According to r²SCAN+rVV10, a free-standing ZrO2 slab (parent phase: cubic Fm-3m, orientation: (111), cation layers: 5) (with 2 H2O taken up on each face per 45 Å² cell) (remark: not checked against measurements; the film left that phase as it relaxed, and what it became depends on the search; sensitive to the arrangement of H) has a mean bond length of OH with 3 nearest-neighbour cations at the face of higher vacuum energy of 2.34 Å and an avg. Bader charge of 3-fold cation-coordinated OH on the slab face with higher E_vac of -0.70 e.